[ωB97M-V//ωB97X-D3(BJ)] gaseous MoH, name: molybdenum monohydride: energy change of the cation on relaxation from the neutral geometry = -0.02 eV
[ωB97M-V//ωB97X-D3(BJ)] gaseous Ge(NMe2)4, name: tetrakis(dimethylamino)germane: energy change of the cation on relaxation from the neutral geometry = -0.44 eV
[ωB97M-V//ωB97X-D3(BJ)] gaseous Bi(OH), name: hydroxobismuth: energy change of the cation on relaxation from the neutral geometry = -0.10 eV, ΔE for anion relaxation from the neutral equilibrium structure = -0.08 eV
[ωB97M-V//ωB97X-D3(BJ)] gaseous CuI, name: copper monoiodide: energy change of the cation on relaxation from the neutral geometry = -0.01 eV, ΔE for anion relaxation from the neutral equilibrium structure = -0.07 eV
[ωB97M-V//ωB97X-D3(BJ)] gaseous WF3, name: tungsten trifluoride (remark: a ground state's spin is unsure; spin-contaminated): energy change of the cation on relaxation from the neutral geometry = -0.59 eV
[ωB97M-V//ωB97X-D3(BJ)] gaseous TaBr, name: tantalum monobromide (remark: a ground state's spin is unsure): energy change of the cation on relaxation from the neutral geometry = -0.08 eV
[ωB97M-V//ωB97X-D3(BJ)] gaseous RhCp(CNMe), name: (cyclopentadienyl)(methyl isocyanide)rhodium (remark: a ground state's spin is unsure): energy change of the cation on relaxation from the neutral geometry = -0.32 eV, ΔE for anion relaxation from the neutral equilibrium structure = -0.58 eV
[ωB97M-V//ωB97X-D3(BJ)] gaseous GeMe2(NMe2), name: (dimethylamido)dimethylgermanium: energy change of the cation on relaxation from the neutral geometry = -1.05 eV, ΔE for anion relaxation from the neutral equilibrium structure = -0.65 eV
[ωB97M-V//ωB97X-D3(BJ)] gaseous Ga(C5Me5)Me2, name: dimethyl(pentamethylcyclopentadienyl)gallium: positive-ion energy change on relaxing from the neutral's geometry (ion undergoes rearrangement) = -0.51 eV
[ωB97M-V//ωB97X-D3(BJ)] gaseous In(NHMe), name: (methylamido)indium: energy change of the cation on relaxation from the neutral geometry = -0.60 eV
[ωB97M-V//ωB97X-D3(BJ)] gaseous iPr-amd, name: the neutral radical of the N,N'-diisopropylacetamidinato ligand: positive-ion energy change on relaxing from the neutral's geometry (ion undergoes rearrangement) = -3.26 eV, ΔE for anion relaxation from the neutral equilibrium structure = -0.13 eV
[ωB97M-V//ωB97X-D3(BJ)] gaseous SiI(OMe)3, name: iodotrimethoxysilane: energy change of the cation on relaxation from the neutral geometry = -0.58 eV
[ωB97M-V//ωB97X-D3(BJ)] gaseous YH2(OH), name: dihydrido(hydroxo)yttrium: positive-ion energy change on relaxing from the neutral's geometry (ion undergoes rearrangement) = -2.13 eV, ΔE for anion relaxation from the neutral equilibrium structure = -0.23 eV
[ωB97M-V//ωB97X-D3(BJ)] gaseous HfCl4(CO), name: carbonyltetrachlorohafnium: energy change of the cation on relaxation from the neutral geometry = -0.99 eV, ΔE for anion relaxation from the neutral equilibrium structure = -0.97 eV
[ωB97M-V//ωB97X-D3(BJ)] gaseous Zn(NCO)2, name: bis(isocyanato)zinc: energy change of the cation on relaxation from the neutral geometry = -0.07 eV, ΔE for anion relaxation from the neutral equilibrium structure = -1.14 eV
[ωB97M-V//ωB97X-D3(BJ)] gaseous Fe(CO)4(NH3), name: amminetetracarbonyliron: energy change of the cation on relaxation from the neutral geometry = -0.88 eV, negative of the anion's reorganization energy from the neutral geometry (anion fragments into a loose complex) = -1.05 eV